Compound	Space group	System	Theory	Remark	Result
amorphous Sn-Zn-O (Sn:Zn = 1:2)	-	-	hybrid DFT (HSE06)	a learned potential made the glass; not checked against measurements	Sn contribution to the VBM 1 %; Zn contribution to the VBM 15 %; O contribution to the VBM 84 %
free-standing rs-AlN(110) (bulk space group Fm-3m, thickness of 6 cation layers)	-	without adsorbed species	r2SCAN on r2SCAN+rVV10 geometries	not checked against measurements	surface energy γ (mean of both faces) 3.5 J m⁻²; energy relative to bulk wurtzite (P63mc) 1172.6 meV per cation; energy of the crystal that it was cut from relative to the bulk wurtzite (P63mc) phase 331.0 meV per cation; size of the vacuum-level shift from one face to the other 0.01 eV
hexagonal La2O3	P-3m1	vacancy of La, charge 0, spin 1/2, about C1 symmetry, nucleus: La with 7 O at 2.27 to 2.93 Å, 4.74 Å from the atom with the most spin	PBEsol on HSE06 geometries	a lower, rearranged state exists; the state is in doubt	atomic spin population (Voronoi partitioning) 0.002 electrons
AlP (aluminum monophosphide)	F-43m	Zn_Al at the ISF on the (111) plane, charge state -1, relative to its bulk site on the lower-energy side of the polar fault	HSE06 on r2SCAN geometries (VASP)	not checked against measurements; uncertain by about 0.005 eV from the potential step across the fault	segregation energy in a hexagonally stacked layer 0.4 Å from the fault centre towards the cation face 0.030 eV; relative defect energy ΔE at a hexagonal (h) site 2.8 Å from the fault mid-plane towards the anion-polar face -0.005 eV; relative energy of the site in a cubic-stacked layer 5.9 Å from the fault centre towards the anion-terminated face -0.004 eV
bond scission in adsorbed NHNH to give 2 NH* on Ru(10-11)	-	-	rev-vdW-DF2	not checked against measurements	reaction energy E_rxn, non-interacting separate adsorbates -1.79 eV
Al5Mo	R-3c	interstitial Cl	PBEsol + defect scattering theory	not checked against measurements; may not be converged with the cell's size	average residual resistivity per at.% over crystal directions, dilute limit 31.8 μΩ cm per at.%
HfSiO4	I41/amd	vacancy of Si next to interstitial H, charge -3, C1 but nearly Cs symmetry, local vibrational mode: the only one, mainly a stretch of O-H	DFT (r2SCAN)	-	mode frequency (harmonic) 3431 cm-1; harmonic wavenumber with deuterium substituted for the hydrogen atom of the defect 2500 cm-1; ω_harm (¹⁶O→¹⁸O, one O at 0.98 Å from defect H) 3420 cm-1
neutral Ne atom interacting with a neutral Te atom in vacuum	-	for the lowest-energy unrestricted determinant found	scalar-relativistic r2SCAN	-	net number of unpaired electrons at 1.1 Å 0.00; net number of unpaired electrons at 1.2 Å 0.00; net number of unpaired electrons at 1.3 Å 0.00; net number of unpaired electrons at 1.4 Å 0.00; net number of unpaired electrons at 1.5 Å 0.00; net number of unpaired electrons at 1.6 Å 0.00
SiO2/4H-SiC (polar faces)	-	Si atom (bonded to 4 C at 1.84 to 1.99 Å; bonded to the added C; 3.2 Å into the 4H-SiC from the interface at the Si face (0001) of 4H-SiC) at interstitial C (charge +2; 4.2 Å into the 4H-SiC from the interface at the Si face (0001) of 4H-SiC) in a stack	PBEsol ΔSCF on HSE06 geometries	atoms' shifts narrowly missed their lab check; one small model of the interface; a final state kept from drawing electrons into an empty level; the frozen core made Si's shifts 12% too large in test molecules	ΔBE (Si 2p, same atom, with defect minus without) 1.34 eV; initial-state contribution to the Si 2p core-level shift relative to the same atom without the defect 1.46 eV; contribution of final-state screening to the silicon 2p XPS shift compared with the same atom without the defect -0.12 eV
B3 aluminium arsenide	-	As-site S, q = +1, n_def = 1 × 10²⁰ cm⁻³, no scattering by free carriers	HSE06 (partly with r2SCAN force constants) + T-matrix and Boltzmann transport	the same calculation in r2SCAN missed its lab check on dopants that give free carriers	mean phonon-defect scattering rate at 0.5 THz (mass perturbation only) 0.0051 ns⁻¹; mean phonon-defect scattering rate at 1 THz (mass perturbation only) 0.085 ns⁻¹; mean phonon-defect scattering rate at 1.5 THz (mass perturbation only) 0.46 ns⁻¹; mean phonon-defect scattering rate at 2 THz (mass perturbation only) 1.7 ns⁻¹; mean phonon-defect scattering rate at 3 THz (mass perturbation only) 14 ns⁻¹; mean phonon-defect scattering rate at 4 THz (mass perturbation only) 40 ns⁻¹
Si(100)-(2×1), with one H on each dimer atom	-	reaction Si-H* + Hacac → Si-acac* + H2 (Hacac = acetylacetone (enol)), 1.18 nm² cell, gas at 10 Pa	transition-state theory on rev-vdW-DF2//r2SCAN+rVV10	this method missed its lab check on sticking probabilities; a higher saddle may lie on the way	Arrhenius activation energy referenced to the adsorbed state at 250 °C 1.15 eV; decadic logarithm of the rate coefficient in s⁻¹ for reaction out of the adsorbed state at 250 °C 1.3; log10 of the reverse rate constant in s⁻¹ at 250 °C -2.8; log10 of the reaction probability per impingement at T = 250 °C -13.3
gas-phase dissociation TeCl(OMe) → TeCl + OCH3	-	-	r2SCAN-D4//ωB97X-D3(BJ)	not checked against measurements	D_0 2.05 eV